Q: What does r²SCAN give for the (101) facet of Ti2Cr (No. 139) (8.7 Å film)?
A: The surface energy per unit area is 2.5 J/m².

Q: What does HSE06 give for a neutral Rh vacancy in HfRh2Zn (P4/mmm) (32-atom cell)?
A: The electronic density of states near the Fermi level (within about 0.4 eV) is 0.265 states/eV per atom.

Q: What does r²SCAN give for the (100) facet of Zr8N3O2 (No. 12) (15.6 Å film)?
A: The electronic density of states near the Fermi level (within about 0.2 eV) is 0.660 states/eV per atom.

Task: estimate the r²SCAN result for the (11-20) surface of Ca2NBr (R-3m) (7.3 Å film).
Answer: E_vac − E_VBM 3.1 eV

Q: What does LDA give for a two-dimensional crystal of BiTeSe4 (No. 10) (2 layers)?
A: The theoretical VBM–CBM gap is 0.0 eV.

Q: What does HSE06 give for the (110) facet of ZrAuGa (No. 62) (3.4 Å film)?
A: The theoretical VBM–CBM gap is 0.0 eV.

Task: estimate the LDA result for a neutral Bi monovacancy in a sheet of CaBi2S4 (28-atom cell) (remark: doubtful).
Answer: theoretical largest energy gap near the Fermi level 0.616 eV

Q: What does PBEsol give for Hf3ZrIr4Ni4 (No. 8)?
A: The atomic volume is 15 Å^3/atom.

Q: What does HSE06 give for a neutral Ge monovacancy (site 1 of 2) in Ni2Ge (No. 189) (27-atom cell)?
A: The electronic density of states near the Fermi level (within about 0.4 eV) is 0.415 states/eV per atom.

Task: estimate the MS1 result for the (001) surface of RhBiSe (P213) (12.6 Å film) (remark: doubtful: it includes the strain energy of another functional's geometry).
Answer: surface energy per unit area 0.8 J/m²

Q: What does r²SCAN give for Mg5Bi (P-62m) (remark: doubtful)?
A: The electronic density of states near the Fermi level (within about 0.2 eV) is 0.479 states/eV per atom.

Task: estimate the r2SCAN+rVV10 result for Se incorporated on the P sublattice (9-fold site) in CaRu6P4 (No. 187) (1 in 12).
Answer: electronic density of states near the Fermi level (within about 0.4 eV) 0.495 states/eV per atom

Task: estimate the HISS result for Ga incorporated on the Pd sublattice in Pd2B (No. 58) (1 in 16).
Answer: electronic density of states near the Fermi level (within about 0.4 eV) 0.176 states/eV per atom

Q: What does MS1 give for Fe incorporated on the Ni sublattice in IrRhNi2Al4 (No. 123) (1 in 8)?
A: The electronic density of states near the Fermi level (within about 0.4 eV) is 0.365 states/eV per atom, the spin polarisation near the Fermi level is 4.56 %, the total magnetic moment per cell is 1.022 Bohr magnetons and the maximum atom-resolved spin moment is 0.957 Bohr magnetons.

Task: estimate the r²SCAN result for Ti incorporated on the Si sublattice in TaSi2 (No. 151) (1 in 18).
Answer: electronic density of states near the Fermi level (within about 0.4 eV) 0.313 states/eV per atom

Q: What does HSE06 give for the (110) facet of KAg3Te2 (No. 12) (8.6 Å film)?
A: The E_vac − E_VBM is 4.5 eV.

Task: estimate the PBEsol result for Ge incorporated on the Nb sublattice in L12 NbRu3 (25% Ge).
Answer: electronic density of states near the Fermi level (within about 0.4 eV) 1.105 states/eV per atom

Task: estimate the r²SCAN result for La5P4Sb (C2/m).
Answer: electronic density of states near the Fermi level (within about 0.4 eV) 0.121 states/eV per atom

Q: What does r2SCAN+rVV10 give for a neutral Zr vacancy in ZrNiInSe3 (Cmcm) (36-atom cell, from the pure elements)?
A: The formation enthalpy is 4.7 eV.

Task: estimate the AM05 result for the (10-10) facet of Zr2NiZn3 (No. 194) (13.2 Å film).
Answer: work function 3.0 eV

Task: estimate the r²SCAN result for Ga substituting for Pb in alpha-PbO2 (Pbcn) (1 in 8).
Answer: lattice constant a 4.897 Å, unit cell dimension b 5.994 Å, c 5.449 Å, average nearest-neighbor distance at the 6-coordinate dopant site 2.009 Å and per-atom volume change ΔV/V_0 -2.856 %

Q: What does SevenNet-l3i5 (machine-learned potential) give for MgAuSb (F-43m)?
A: The K_0 is 70 GPa.

Q: What does HSE06 give for the (11-20) surface of MgZn3Se3Te (P3m1) (8.2 Å film)?
A: The mean NN distance is 2.457 Å, the slab thickness between the outermost nuclei is 6.989 Å and the shortest interatomic distance is 2.376 Å.

Task: estimate the HSE06 result for a (100)-oriented slab of ScGeO (about 7 Å thick (on the ordered crystal's own axes), with La for the outermost Sc) (remark: doubtful).
Answer: work function 2.3 eV